Simulation summary

Q: What does PBE0-D3(BJ) give for the gas-phase reaction NbF5(CO) → NbF5 + CO?
A: The Nb-L bond length in the reactant (L = leaving ligand, bound through C) is 2.541 angstrom, the total WMBO to the leaving ligand is 0.26, the inverse compliance constant of the breaking bond is 40 N/m, the total Bader charge of the departing ligand in the reactant complex is 0.07 e and the vertical bond dissociation energy, electronic energy only is 53 kJ mol⁻¹.

Task: estimate the PBE0-D3(BJ) result for the gas-phase reaction NbEtF4 → NbF4 + Et.
Answer: Nb-L bond length in the reactant (L = leaving ligand, bound through C) 2.130 angstrom, total WMBO to the leaving ligand 0.91, inverse compliance constant of the breaking bond 211 N/m, total Bader charge of the departing ligand in the reactant complex -0.26 e and vertical bond dissociation energy, electronic energy only 295 kJ mol⁻¹

Q: What does PBE0-D3(BJ) give for the gas-phase reaction Nb(vinyl)Cl4 → NbCl4 + vinyl?
A: The Nb-L bond length in the reactant (L = leaving ligand, bound through C) is 2.121 angstrom, the total WMBO to the leaving ligand is 0.92, the inverse compliance constant of the breaking bond is 195 N/m, the total Bader charge of the departing ligand in the reactant complex is -0.29 e and the vertical bond dissociation energy, electronic energy only is 292 kJ mol⁻¹.

Task: estimate the PBE0-D3(BJ) result for the gas-phase reaction Nb(nPr)F4 → NbF4 + nPr.
Answer: Nb-L bond length in the reactant (L = leaving ligand, bound through C) 2.128 angstrom, total WMBO to the leaving ligand 0.92, inverse compliance constant of the breaking bond 211 N/m, total Bader charge of the departing ligand in the reactant complex -0.25 e and vertical bond dissociation energy, electronic energy only 299 kJ mol⁻¹